Computed values

Crystal	Space group	Case	Theory	Result
Pt4AuZn3	Fmmm, orthorhombic	-	DFT (r2SCAN)	average volume per atom 14.8 Å³/atom
NaSnF2Cl	P21/m, monoclinic	(0 1 0) slab, 9.9 Å thick film	HISS	E_vac − E_VBM 6.63 eV